Simulation summary

Y2Mo4O15 (P21/c) by HSE06 hybrid DFT → high-frequency dielectric constant ε∞ 3.26, refractive index (RI) 1.81, optical anisotropy Δn 0.048, R (below Eg) 0.083, αe 34.3 Å³ per formula unit
TbH2Br (R-3m), p-type transport by HSE06 hybrid DFT → Seebeck coefficient (1e+18 cm⁻³ doping, 300 K) 419 μV/K, Seebeck coefficient (1e+19 cm⁻³ doping, 300 K) 222 μV/K, Seebeck coefficient (1e+20 cm⁻³ doping, 300 K) 52 μV/K
Ca6SeS5 (C2/m) by r2SCAN meta-GGA (remark: without LO-TO splitting) → highest Γ-point phonon frequency 276 cm^-1
Ba2CdAs2 (Cmc2_1) by r2SCAN+rVV10 and r2SCAN → phonon frequency ω of the mode with the highest Raman intensity 80 cm^-1, integrated intensity of the strongest Raman line as a percentage of the total 22, Raman efficiency of the strongest peak 1300 ×10⁻⁹ per cm per sr, Raman efficiency (total) 6200 ×10⁻⁹ per cm per sr, orientationally averaged clamped-ion permittivity 9.44
CaAg4F6 (P1) by r2SCAN with spin–orbit coupling (remark: The undoped crystal's own electrons and holes change the coefficient by 10 μV/K or more up to 10¹⁸ per cm³ at 600 K and up to 10¹⁹ at 900 K, and the second set's often at heavier doping and lower temperature too. Those values, of which some even have their sign reversed, hang on the gap, and on giving electrons and holes the same relaxation time. r2SCAN usually makes a gap too narrow. HSE06 gives these bands a gap of 2.35 eV; The holes are so heavy that they may hop rather than move in bands, which the calculation assumes) → intrinsic electrical conductivity in the most conductive direction divided by the relaxation time at 600 K 0.00077 ×10¹⁸ per Ω m s, intrinsic electrical conductivity in the most conductive direction divided by the relaxation time at 900 K 0.037 ×10¹⁸ per Ω m s, electrical conductivity divided by relaxation time (undoped, second-best conducting axis, 600 K) 0.00073 ×10¹⁸ per Ω m s, electrical conductivity divided by relaxation time (undoped, second-best conducting axis, 900 K) 0.035 ×10¹⁸ per Ω m s, undoped σ/τ along the least conducting axis at 600 K 0.00059 ×10¹⁸ per Ω m s, undoped σ/τ along the least conducting axis at 900 K 0.028 ×10¹⁸ per Ω m s
In6WO12 (R-3) by r2SCAN meta-GGA → maximum phonon frequency 821 cm^-1, phonon band center 335 cm^-1, Debye characteristic temperature from the first moment of the phonon spectrum 642 K, largest phonon DOS gap 110 cm^-1, ZPVE 62.3 meV/atom, constant-volume specific heat capacity at 298 K 0.349 J/g·K
SnTe (Pnma) by r2SCAN+rVV10 → maximum phonon frequency 150 cm^-1, phonon band center 87 cm^-1, Debye characteristic temperature from the first moment of the phonon spectrum 167 K, largest phonon DOS gap 13 cm^-1, ZPVE 16.2 meV/atom, constant-volume specific heat capacity at 298 K 0.199 J/g·K [measured: SnTe (Fm-3m): Debye temperature 130 K (approximate)]
Eu2PBr (R-3m) by r2SCAN+rVV10 → shortest Eu–P bond length 2.91 Å, shortest Eu–Br bond length 3.20 Å
SrIr2P2 (P3_221), temperature: 300 K by r2SCAN meta-GGA → frequency at 50% cumulative lattice thermal conductivity 50 cm^-1, frequency at 90% cumulative lattice thermal conductivity 101 cm^-1
ZnSiAs2 (R3m), temperature: 600 K by r2SCAN meta-GGA → third- to second-order force ratio F3/F2 in percent at classical thermal displacements 25, 100 × τ_4ph⁻¹/τ_total⁻¹ for heat-carrying modes 19, percentage contribution of tunneling to thermal conductivity 1
BaMg2O3 (Immm), temperature: 300 K by r2SCAN meta-GGA → frequency at 50% cumulative lattice thermal conductivity for 100 nm grains 208 cm^-1, frequency at 90% cumulative lattice thermal conductivity for 100 nm grains 422 cm^-1
BaAu2SiTe4 (I222) by r2SCAN+rVV10 → E_f -0.58 eV atom⁻¹
Ga4Cr2O9 (P-3c1) by r2SCAN+U and HSE06 → strongest infrared line wavenumber 503 cm^-1, IIR of the strongest band 4076 km/mol, summed IR intensity ΣI_IR 11482 km/mol, maximum polar-mode LO frequency ωLO 730 cm^-1
Cu2MgSnTe4 (P-42m) by r2SCAN+rVV10 → volume per atom 29.5 Å³/atom
LiLa(CN2)2 (P2_1/m) by r2SCAN meta-GGA → constant-volume specific heat capacity at 298 K 0.588 J/g·K
LiCaN (Pnma), at 600 K by r2SCAN meta-GGA → κL ∥ a (within one 100 nm grain) 3.3 W/mK, lattice thermal conductivity along the b axis within a single 100 nm grain 5.1 W/mK, single-grain lattice thermal conductivity κl (c axis, 100 nm grain) 2.9 W/mK